Computed values

low-density a-InGaZnO<sub>4</sub> (ρ = 5.24 g/cm³), Zn atom (bonded to 4 O; 3.24 Å from the defect) at an O vacancy holding one H (charge +1; as H on metal; the missing O was bonded to 2 In and 2 Zn; nearest metals In at 2.2 Å, Zn at 2.3 Å, Zn at 3.2 Å, In at 3.3 Å and Ga at 3.5 Å); HSE06 on r2SCAN geometries (remark: such values missed their lab check; a learned potential made the glass; includes a lasting rearrangement of the glass; the sign means little, as η is near 1); zinc-67 quadrupolar coupling C_Q -31.6 MHz